DFT results

Q: What does r²SCAN+rVV10 give for a Br atom (bonded to Si of the surface) of reacted HBr (split into Br (on Si) and H (on Si)) on clean NiSi(010) slab (Miller indices referred to the Pnma cell with b shortest) (areal coverage of 0.89 per square nanometer) (remark: the thin slab distorts; the surface is metastable, as it has a lower form; other products may be lower)?
A: The interatomic distance of the Br-Si bond (adsorbate to substrate) is 2.27 Å and the height above the topmost non-hydrogen atom of the adsorbate-free surface is 2.2 Å.

Task: estimate the r²SCAN+rVV10 result for a Br atom (in Br2Si; bonded to Si, and to Ir of the surface) of reacted SiBr4 (split into Br2Si (on Ir) and 2 × Br (on Ir)) on pristine iridium (111) substrate (areal coverage of 0.98 per square nanometer) (remark: other products may be lower).
Answer: interatomic distance between bonded Br and Si atoms 2.37 Å, interatomic distance of the Br-Ir bond (adsorbate to substrate) 2.62 Å and height above the topmost non-hydrogen atom of the adsorbate-free surface 2.7 Å